Simulation summary

vdW-DF3-opt2 run on Y₆Rh₅Pd [No. 65], (0 1 0) surface, 14.4 Å film (remark: doubtful: it includes the strain energy of another functional's geometry) finished: γ_surf = 1.5 J m⁻²